First-principles data

At the DD-PBE0 level, self-trapped holes (a peroxide at charge +2) in amorphous Ga-Zn oxide (Ga:Zn = 1:5) (on atoms within a few Å of an O site at the VBM, initial bond lengths O–Ga 1.89 Å and O–Zn 2.02, 2.08, 2.16 Å) (remark: a learned potential made the glass; not checked against measurements, and a related check on crystals missed; one site in one model) shows a (0/+2) thermodynamic transition level below the conduction band edge of 1.94 eV and a (0/+2) thermodynamic transition level above the valence band edge of 1.69 eV.